CuCaBaSi3 in No. 69
functional: r2SCAN meta-GGA
color coordinate L*: 69
CIE a*: -4
CIELAB b*: -2
C*: 5

SrY$_{2}$Mg$_{3}$ in P4/mmm, no. 123
functional: r2SCAN meta-GGA
color coordinate L*: 77
CIE a*: 0.00
CIELAB b*: 1
C*: 1

Zr$_{3}$Ti$_{4}$ in P6$_{3}$/m, no. 176
functional: r2SCAN meta-GGA
color coordinate L*: 82
CIE a*: 0.00
CIELAB b*: 1
C*: 1

Ag$_{3}$Zn$_{7}$Ga$_{2}$ in P2/m, no. 10
functional: r2SCAN meta-GGA
color coordinate L*: 92
CIE a*: 0.00
CIELAB b*: -1
C*: 1

Rh5Pd in Cmmm
functional: r2SCAN meta-GGA
color coordinate L*: 92
CIE a*: 1
CIELAB b*: 3
C*: 3

Hf$_{6}$CoSb$_{2}$ in P$\bar{6}$2m, no. 189
functional: r2SCAN meta-GGA
color coordinate L*: 76
CIE a*: -1
CIELAB b*: 2
C*: 2

SrMgPd$_{2}$Zn$_{2}$ in P$\bar{3}$m1, no. 164
functional: r2SCAN meta-GGA
color coordinate L*: 90
CIE a*: -3
CIELAB b*: 19
C*: 20

Sr$_{2}$Pt$_{3}$CuGe$_{4}$ in P$\bar{4}$m2, no. 115
functional: r2SCAN meta-GGA
color coordinate L*: 81
CIE a*: 2
CIELAB b*: 11
C*: 11

Y$_{2}$AgAu$_{4}$Ga$_{3}$ in P$\bar{4}$m2, no. 115
functional: r2SCAN meta-GGA
color coordinate L*: 80
CIE a*: 7
CIELAB b*: 16
C*: 18

BaNi$_{3}$Ge$_{2}$ in P6$_{3}$/mmc, no. 194
functional: r2SCAN meta-GGA
color coordinate L*: 73
CIE a*: 3
CIELAB b*: 7
C*: 8

LaNi2Ir in R3m
functional: r2SCAN meta-GGA
color coordinate L*: 79
CIE a*: 3
CIELAB b*: 4
C*: 5

Ca$_{3}$Ag$_{8}$ in Im$\bar{3}$m, no. 229
functional: r2SCAN meta-GGA
color coordinate L*: 89
CIE a*: 1
CIELAB b*: 3
C*: 4

Ti$_{2}$NbRh in P4/mmm, no. 123
functional: r2SCAN meta-GGA
color coordinate L*: 80
CIE a*: 1
CIELAB b*: 7
C*: 7

Ca3ScAl8 in R3m
functional: r2SCAN meta-GGA
color coordinate L*: 81
CIE a*: -6
CIELAB b*: 0.00
C*: 6

CaLa$_{2}$Cu in P4mm, no. 99
functional: r2SCAN meta-GGA
color coordinate L*: 85
CIE a*: -1
CIELAB b*: 7
C*: 7

La$_{2}$RhPt$_{3}$Zn$_{4}$ in P$\bar{4}$m2, no. 115
functional: r2SCAN meta-GGA
color coordinate L*: 77
CIE a*: 1
CIELAB b*: 1
C*: 1